DFT results

compound  space group  case  functional  remark  result
Cd$_2$ZnTe$_3$  #5  -  PBEsol  -  Debye temperature Θ$_D$ from the average sound velocity 178.7 K
karrooite (MgTi$_2$O$_5$)  -  (0 0 1) slab, 15.0 Å thin film  r2SCAN  -  conduction band minimum below the vacuum level 3.65 eV
TiMoSi$_2$  #31  zirconium substituting for titanium, 12.5% Zr doping  r2SCAN  -  average DOS within approximately ±0.4 eV of the Fermi level 0.517 states/eV per atom
Sn3SSe5  P31m  neutral Sn vacancy, 27-atom cell, from the pure elements  r²SCAN+D3(BJ)  doubtful: the cell, or its vacuum, may be too small for this result  energy of formation 3.41 eV
ordered BiSbSeS$_{0.5}$Te$_{1.5}$  -  2D form  HSE06  doubtful  E$_{vac}$ − E$_{VBM}$ 5.62 eV
As$_4$P$_3$Br$_3$  -  neutral phosphorus-site vacancy (site 2 of 3) in a sheet, 30 atoms per supercell  PBE  -  net μ$_{spin}$ per cell 1 Bohr magnetons; largest atomic spin magnetic moment 0.123 Bohr magnetons
tetragonal zircon BiVO$_4$  #141  (1 1 0) slab, 7.7 Å thin film  HSE06  -  calculated lowest direct bandgap 3.430 eV
PtAl  #123  (1 1 0) slab, 4.5 Å thin film  MACE-MPA-0 (machine-learned potential)  -  surface energy per unit area 0.97 J/m²